Computed values

When TaNb6Sb (Pm-3, cubic) is calculated with r2SCAN, the color coordinate L* is 81, the CIELAB a* (+ red, − green) is 2, the b* (CIELAB color) is 2 and the chroma C* is 2.
We ran r2SCAN on ScRhCuSi2 (I-4m2, tetragonal) and found that its color coordinate L* is 76, its CIELAB a* (+ red, − green) is 0.00, its b* (CIELAB color) is 10 and its chroma C* is 10.
When ScCu2Si2 (I4/mmm, tetragonal) is calculated with r2SCAN, the color coordinate L* is 77, the CIELAB a* (+ red, − green) is 1, the b* (CIELAB color) is 2 and the chroma C* is 2.
We ran r2SCAN on Ca4AgAu5 (P4/mmm, tetragonal) and found that its color coordinate L* is 80, its CIELAB a* (+ red, − green) is 2, its b* (CIELAB color) is 8 and its chroma C* is 9.
We ran r2SCAN on Y2NiAg (P4/mmm, tetragonal) and found that its color coordinate L* is 72, its CIELAB a* (+ red, − green) is -2, its b* (CIELAB color) is 6 and its chroma C* is 6.
When Ba2Au3Al4Ge (P-4m2, tetragonal) is calculated with r2SCAN, the color coordinate L* is 80, the CIELAB a* (+ red, − green) is -2, the b* (CIELAB color) is 6 and the chroma C* is 6.
We ran r2SCAN on WMo2 (I4/mmm, tetragonal) and found that its color coordinate L* is 80, its CIELAB a* (+ red, − green) is 1, its b* (CIELAB color) is -1 and its chroma C* is 2.
We ran r2SCAN on ScZn2 (P6_3/mmc, hexagonal) and found that its color coordinate L* is 79, its CIELAB a* (+ red, − green) is -2, its b* (CIELAB color) is 13 and its chroma C* is 13.